rhombohedral BaTiO3 [R3m], Cu on Ti's site, in the growth that favours it most, with chemical potentials relative to the elements of -0.47 eV for Cu and -8.9 eV for Ti | r2SCAN with HSE06 band edges (remark: not checked against measurements) | formation energy at the VBM for charge state -1 2.75 eV | formation energy at the VBM for charge state -2 4.35 eV | formation energy at the VBM for charge state -3 7.16 eV | formation energy with the Fermi level at midgap 0.39 eV
Re segregant at the Al-terminated Mo(110)/α-Al2O3(0001) coincidence interface, one solute atom per 0.77 nm², matched at 11:4 surface cells, rotated by 7.1°, Al2O3 strained by 2.4% and -3.9% | DFT-r2SCAN (remark: not checked against measurements; an idealized interface, with no sites tried inside the Al2O3; the cell's two interfaces act on each other across the thin layer) | free-surface segregation energy of a solute from a substitutional site in bulk Mo to the Mo fracture surface (negative if bound) -0.18 eV
gas-phase reaction CH3N(CH3)CHCH2 → CH3N(CH2)CHCH2 + H | PBE0-D3(BJ) (remark: not checked against measurements) | heat of reaction, ΔH, at 298 K 361.3 kJ mol⁻¹ | reaction entropy at 298 K and 1 bar 117 J/(mol K)
fluorinated wurtzite ZnO(10-10) with 11.9 F/nm², reaction Zn(NMe3)* + NMe3(g) → Zn(NMe3)2* at a top Zn atom (originally bonded to 4 F and 1 O), 1.34 nm² cell | ωB97M-V//r2SCAN+rVV10 (remark: not checked against measurements; a state may be metastable; the surface is metastable, as it has a lower form) | reaction energy of the ligand's uptake -1.35 eV